DFT results

- hydroxylated α-cristobalite SiO2(101) (single silanols, 4.9 OH/nm²), band of the Si-O stretch of OH bonded to Si (mixed with the bend of OH bonded to Si; motion of the slab's own bonds; 6 modes per cell) at the reacting site before the step O-H* + HfCp(NMe2)3 → O-Hf(C5H5)(NMe2)2* + HNMe2, slab model with a cell area of 1.6 nm²: r²SCAN+rVV10 (remark: not checked against measurements) IR intensity per cell with the field normal to the surface 480 km/mol